Calculated properties

GaRu$_3$Ti$_2$(1 0 1) surface (P4/mmm), 11.5 Å film / PET-OMat-S (machine-learned potential) / surface energy γ: 2.49 J m⁻²
Sb2AsS2 (C2/m), Rh substituting for Sb (3-fold site), 1 in 12 / r²SCAN+D3(BJ) / length of lattice vector a: 10.64 Å / unit-cell parameter b: 3.894 Å / lattice parameter c: 12.27 Å / ⟨d$_{NN}$⟩ (dopant site, 3-fold coordination): 2.367 Å / relative variation of the volume per atom: -3.307 %
Sr4YSe5 (I4/m), neutral Sr interstitial, 30-atom cell, from the pure elements / r2SCAN / formation enthalpy: 4.89 eV
tantalum nitride (TaN) (P$\bar{6}$2m), Ta-site Zn (6-fold site), 1 in 18 / PBEsol / energy of substitution: 3.97 eV
RuAg(11$\bar{2}$0) surface (R$\bar{3}$m), 8.1 Å film / LDA / D(E) averaged from about 0.2 eV below to about 0.2 eV above E$_F$: 1.350 states/eV per atom
calcium pyrovanadate (Ca$_2$V$_2$O$_7$) (C2/m) / r²SCAN+D3(BJ) / volume per atom: 14.5 Å3/atom
Ti$_2$Hf$_4$CN$_5$ (P1), neutral C antisite on the N site (site 3 of 5), 24-atom cell, from the pure elements / MACE-MPA-0 (machine-learned potential) / formation enthalpy: 1.44 eV
WTa$_5$C$_6$ (C2/m) / r²SCAN+SOC / D(E) averaged from about 0.4 eV below to about 0.4 eV above E$_F$: 0.345 states/eV per atom
AgCa$_5$ (C2/m), neutral Ca vacancy (10-fold site), 36-atom cell / r²SCAN+SOC / D(E) averaged from about 0.4 eV below to about 0.4 eV above E$_F$: 0.996 states/eV per atom
PtK$_3$H$_5$ (P4/mbm), Pt-site Fe, 1 in 4 / SCAN (remark: doubtful: it includes the strain energy of another functional's geometry) / energy of substitution: 2.96 eV
Al$_2$Ga$_3$InP$_6$(1 0 0) surface (C2), 5.9 Å film / BEEF-vdW (remark: doubtful: it includes the strain energy of another functional's geometry) / surface energy γ: 0.92 J m⁻²
NiAs-type NbS (P63/mmc), (11-20) surface, 6.5 Å film / HSE06 / D(E) averaged from about 0.2 eV below to about 0.2 eV above E$_F$: 0.379 states/eV per atom
Cd$_2$Th(10$\bar{1}$1) surface (P6/mmm), 13.3 Å film / r²SCAN+SOC (remark: doubtful) / D(E) averaged from about 0.2 eV below to about 0.2 eV above E$_F$: 0.776 states/eV per atom
ZnBeS$_2$, (010)-oriented slab, about 12 Å thick ({10-10} on the underlying hexagonal axes), with Te for the outermost S / HSE06 / E$_{vac}$ − E$_{VBM}$: 4.77 eV
Pt$_2$Nb$_3$Ti$_4$ (P$\bar{3}$m1) / PET-OMat-S (machine-learned potential) (remark: without LO-TO splitting) / highest phonon wavenumber at q = 0 (without LO–TO splitting): 248 cm-1
AuCo$_2$Sc$_4$, (0001)-oriented slab, about 14 Å thick (on the ordered crystal's own axes), with Y for the outermost Sc / PBEsol / ⟨d$_{NN}$⟩: 2.684 Å / thickness between the outermost atoms: 13.09 Å / nearest-neighbour distance from a substitution site to the rest of the slab: 2.894 Å